Calculated properties

We ran MACE-MPA-0 (machine-learned potential) on Pd<sub>2</sub>NiSi<sub>4</sub> in C2/m, monoclinic and found that its lowest Γ-point phonon frequency excluding acoustic modes (imaginary reported as negative) is 65.88 1/cm.
When BiHBrI in P3m1, trigonal is calculated with SevenNet-0+D3(BJ) (machine-learned potential), the lowest Γ-point phonon frequency excluding acoustic modes (imaginary reported as negative) is -96.84 1/cm.
When C2H7ClN4O5 in P21/c (at 4 GPa) is calculated with r2SCAN+D3(BJ), the lowest Γ-point phonon frequency excluding acoustic modes (imaginary reported as negative) is 67.79 1/cm.
When C29H23OP in Cc (at 1 GPa) is calculated with PET-OMAD-S+D3(BJ) (machine-learned potential), the lowest Γ-point phonon frequency excluding acoustic modes (imaginary reported as negative) is 31.54 1/cm.
When rocksaline MgMoN<sub>2</sub> (+3% biaxial strain in (0001), no Poisson relaxation) is calculated with DFT-PBEsol, the lowest Γ-point phonon frequency excluding acoustic modes (imaginary reported as negative) is 110.6 1/cm, the mean clamped-ion dielectric constant is 12.35 and the mean long-wavelength refractive index is 3.515.
We ran PET-OMat-S (machine-learned potential) on WPt<sub>7</sub> in Fm-3m, cubic and found that its lowest Γ-point phonon frequency excluding acoustic modes (imaginary reported as negative) is 25.72 1/cm.
When V<sub>6</sub>RhPd in Pm-3, cubic is calculated with MACE-MPA-0 (machine-learned potential), the lowest Γ-point phonon frequency excluding acoustic modes (imaginary reported as negative) is 95.98 1/cm.
When HfPdNiGa in F-43m is calculated with DFT-PBEsol, the lowest Γ-point phonon frequency excluding acoustic modes (imaginary reported as negative) is 94.51 1/cm.
When C<sub>4</sub>F<sub>6</sub> in R-3m, rhombohedral (biaxial ε<sub>∥</sub> = +1%, (0001) plane) is calculated with r2SCAN+D3(BJ), the lowest Γ-point phonon frequency excluding acoustic modes (imaginary reported as negative) is -44.43 1/cm.
We ran MACE-MPA-0 (machine-learned potential) on WPd<sub>6</sub>Ga in P4/mmm, tetragonal and found that its lowest Γ-point phonon frequency excluding acoustic modes (imaginary reported as negative) is 94.46 1/cm.
We ran SevenNet-0 (machine-learned potential) on Sc<sub>4</sub>P<sub>2</sub>Se<sub>3</sub> in C2/m, monoclinic and found that its lowest Γ-point phonon frequency excluding acoustic modes (imaginary reported as negative) is 83.35 1/cm.
We ran PET-MAD-S 1.6 (machine-learned potential) on Rb<sub>2</sub>AsGeH in P2<sub>1</sub>/m, monoclinic and found that its lowest Γ-point phonon frequency excluding acoustic modes (imaginary reported as negative) is 46.21 1/cm.
When ZrTlAl<sub>2</sub> in P4/mmm, tetragonal is calculated with DFT (LDA), the lowest Γ-point phonon frequency excluding acoustic modes (imaginary reported as negative) is 96.72 1/cm.
We ran MACE-MPA-0 (machine-learned potential) on Ru<sub>8</sub>Ag in I4/mmm, tetragonal and found that its lowest Γ-point phonon frequency excluding acoustic modes (imaginary reported as negative) is 95.45 1/cm.
We ran DFT-PBEsol on HfMoTa<sub>2</sub>Si<sub>4</sub> in Pmmm, orthorhombic and found that its lowest Γ-point phonon frequency excluding acoustic modes (imaginary reported as negative) is -95.40 1/cm.
When FeAu<sub>5</sub> in C2/m, monoclinic is calculated with EAM (force field), the lowest Γ-point phonon frequency excluding acoustic modes (imaginary reported as negative) is 57.23 1/cm.
When In<sub>4</sub>Hf<sub>2</sub>SiO<sub>12</sub> in P1, triclinic is calculated with PET-MAD-S 1.6 (machine-learned potential), the lowest Γ-point phonon frequency excluding acoustic modes (imaginary reported as negative) is 92.10 1/cm.
When Na<sub>2</sub>SnCl<sub>4</sub>I<sub>2</sub> in I4/mmm, tetragonal is calculated with DFT-PBEsol, the lowest Γ-point phonon frequency excluding acoustic modes (imaginary reported as negative) is -83.46 1/cm, the absorption edge at α = 10 μm⁻¹ is 4.816 eV, the reflectance at 589 nm is 13.81 %, the index of refraction at 589 nm is 2.174, the extinction coefficient κ (λ = 589 nm) is 0.121 and the index of refraction at 193 nm is 2.004.
We ran SevenNet-0 (machine-learned potential) on CrHfTaC<sub>3</sub> in Imm2, orthorhombic and found that its lowest Γ-point phonon frequency excluding acoustic modes (imaginary reported as negative) is 103.2 1/cm.
We ran SevenNet-l3i5 (machine-learned potential) on YW<sub>4</sub>Cu<sub>3</sub>O<sub>12</sub> in Im-3, cubic and found that its lowest Γ-point phonon frequency excluding acoustic modes (imaginary reported as negative) is -124.0 1/cm.
When ordered In<sub>0.5</sub>Al<sub>0.5</sub>Sb in R3m, rhombohedral (biaxial ε<sub>∥</sub> = -2%, (0001) plane) is calculated with DFT-PBEsol, the lowest Γ-point phonon frequency excluding acoustic modes (imaginary reported as negative) is 35.61 1/cm.
When SrMgAg<sub>2</sub>In<sub>2</sub> in P-3m1, trigonal is calculated with PET-OMat-S (machine-learned potential), the lowest Γ-point phonon frequency excluding acoustic modes (imaginary reported as negative) is 40.92 1/cm.
We ran PET-MAD-S 1.6 (machine-learned potential) on Zn3PdGa3Sn2 in P-62m (remark: doubtful: it relaxed to a cell whose proportions differ from the given one's by over 8%) and found that its lowest Γ-point phonon frequency excluding acoustic modes (imaginary reported as negative) is 32.59 1/cm.
We ran DFT-PBEsol on Ca4Ni4Pb in C2/m and found that its lowest Γ-point phonon frequency excluding acoustic modes (imaginary reported as negative) is 61.76 1/cm.